## Ti4Mn3Cu in P4/mmm, no. 123
r²SCAN results
Curie temperature: 630 K
magnon bandwidth: 433 meV

## Ag2ScF6 in Pnnm, no. 58
r²SCAN results
Curie temperature: 18 K
spin wave stiffness: 78 meV Å²
exchange stiffness: 0.21 pJ/m

## Zr8Fe3Cu in C222, no. 21
r²SCAN results
Curie temperature: 296 K
mean field temperature: 374 K
Curie Weiss temperature: 365 K
magnon bandwidth: 242 meV
spin wave stiffness: 705 meV Å²
exchange stiffness: 5.2 pJ/m

## Ti3FePd2Al3 in P-62m, no. 189
r²SCAN results
Curie temperature: 342 K
mean field temperature: 452 K
Curie Weiss temperature: 452 K
magnon bandwidth: 364 meV